First-principles data

Pb2TiRuO6 in #25, (001)-plane biaxial strain: +0.8% by DFT-PBE (remark: doubtful: the k-mesh, or the interpolation on it, may be too coarse) => density of states within about 0.2 eV of the Fermi level 0.367 states/eV per atom, spin polarisation near the Fermi level 20.61 %
AlB2N3 in #44, applied [010]–[001] shear of +2.25% by GW (G0W0 from PBEsol) => computed smallest direct gap 4.820 eV
CsAg3O2 in #164, (0001)-plane biaxial strain: +0.8% by DFT-PBEsol => computed smallest direct gap 1.543 eV
In2AlSb3 in #156 by DFT-PBEsol => volume 33 Å³ per atom
Mn3Fe3GaGe in P4mm, +1.5% biaxial strain in the (001) plane by DFT-PBE => magnetic moment 1.5 μB per atom
Mn3Cu3ZnAl5 in #99, ε_[100] = +1.6%, uniaxial by PET-OMat-S (machine-learned potential) => volume 13 Å³ per atom
AuGaF4 in #65 by B3LYP => computed band gap 2.1 eV
CdPSe3, 2D slab, under an in-plane biaxial strain of +4% by HSE06@PBE => computed smallest direct gap 2.269 eV